Computed values

spinel Si₃N₄, under 20 GPa pressure by GFN1-xTB (tight binding) -> enthalpy relative to the I4̄3d phase -201.5 meV/atom